Simulation summary

formula; symmetry; system; method; remark; surface formation energy [J/m^2]
Y3PdIn2Al3; P-62m, no. 189; (10-10) surface plane, 12.3-Å-thick slab; PET-OMat-S (machine-learned potential); -; 0.97
Nb6Cr7; R-3m, no. 166; (10-11) surface plane, 4.2-Å-thick slab; HISS; doubtful: it includes the strain energy of another functional's geometry; 2.94
ZrPS; P4/nmm, no. 129; (100) surface plane, 5.3-Å-thick slab; PBEsol; -; 1.29
Rb2LiCoCl6; P-3m1, no. 164; (11-20) surface plane, 10.3-Å-thick slab; r2SCAN+rVV10; -; 0.32
KLi2AcBi2; P-3m1; (11-20) surface, 4.9 Å film; HSE06; -; 0.49
Hf5AlPb2; I4/mcm, no. 140; (101) surface plane, 12.3-Å-thick slab; HSE03; doubtful: it includes the strain energy of another functional's geometry; 1.61
ordered In0.4Al0.6N; C2, no. 5; (100) surface plane, 14.6-Å-thick slab; r²SCAN; -; 2.82
Y3NiGa3Si2; P-62m, no. 189; (10-10) surface plane, 11.8-Å-thick slab; r²SCAN; -; 1.08
Ca3Cu2Al7; C2/m, no. 12; (100) surface plane, 9.0-Å-thick slab; SG4; doubtful: it includes the strain energy of another functional's geometry; 1.16
Ti4AuZn; P4/mmm, no. 123; (110) surface plane, 8.5-Å-thick slab; r²SCAN; -; 2.09
ordered In0.8Al0.2As0.6Sb0.4; Cm, no. 8; (010) surface plane, 6.5-Å-thick slab; PET-MAD-S 1.6 (machine-learned potential); -; 0.58
Hf6CuTe2; P-62m, no. 189; (10-10) surface plane, 19.5-Å-thick slab; HSE06; doubtful: it includes the strain energy of another functional's geometry; 1.42
Sc4Au3In; R-3m; (11-20) surface, 4.8 Å film; r²SCAN; -; 1.15
Cr4Al; I4/m; (110) surface, 13.6 Å film; HSE06; doubtful: it includes the strain energy of another functional's geometry; 3.68
LaFeCN; P4/nmm; (100) surface, 3.6 Å film; r2SCAN+rVV10; -; 1.97
FrNa2AsS4; I-42m, no. 121; (100) surface plane, 14.4-Å-thick slab; HSE06; -; 0.23
Ti2V2Mn; I4/mmm, no. 139; (101) surface plane, 11.8-Å-thick slab; WC; doubtful: it includes the strain energy of another functional's geometry; 2.59
Zr2Mo3Ge4; P2_1/c, no. 14; (100) surface plane, 12.8-Å-thick slab; r2SCAN+SOC; doubtful: it includes the strain energy of another functional's geometry; 1.63
Mg5Hf3; P4/mmm; (110) surface, 8.8 Å film; HSE06; doubtful: it includes the strain energy of another functional's geometry; 1.22
Zr2MoGe2; P4/mbm, no. 127; (100) surface plane, 10.2-Å-thick slab; r²SCAN; -; 2.36
Ti4N3; R-3m, no. 166; (11-20) surface plane, 7.4-Å-thick slab; optPBE-vdW; doubtful: it includes the strain energy of another functional's geometry; 2.75
Hf3Zr6N; Cmc2_1, no. 36; (110) surface plane, 8.3-Å-thick slab; r²SCAN; -; 1.87
RuCu5; C2/m, no. 12; (100) surface plane, 15.4-Å-thick slab; PBEsol; -; 1.92
HgSnBi2; Fm-3m, no. 225; (110) surface plane, 8.1-Å-thick slab; HISS+SOC; doubtful: it includes the strain energy of another functional's geometry; 0.22
MnFe2PdNi2; P4/mmm; (110) surface, 3.7 Å film; BEEF-vdW; doubtful: it includes the strain energy of another functional's geometry; 1.85
Ni3Cu4; C2/m, no. 12; (001) surface plane, 15.6-Å-thick slab; EAM (force field); -; 1.77
Sr2PtIn6; P-3m1, no. 164; (10-10) surface plane, 17.1-Å-thick slab; PBEsol; -; 0.59
ZrTaC2; Pmmn, no. 59; (010) surface plane, 9.1-Å-thick slab; BLYP; doubtful: it includes the strain energy of another functional's geometry; 0.98
Ti3Pt2NiSi3; P3m1, no. 156; (11-20) surface plane, 6.1-Å-thick slab; PET-OMat-S (machine-learned potential); -; 2.03
Pt4ZnAl3; I4/mmm, no. 139; (100) surface plane, 8.0-Å-thick slab; HSE06; doubtful: it includes the strain energy of another functional's geometry; 1.47
Ag8Al; I4/mmm, no. 139; (001) surface plane, 8.1-Å-thick slab; HSE06; doubtful: it includes the strain energy of another functional's geometry; 0.94
RbCl2F; Cm; (010) surface, 6.9 Å film; LDA; doubtful: it includes the strain energy of another functional's geometry; 0.18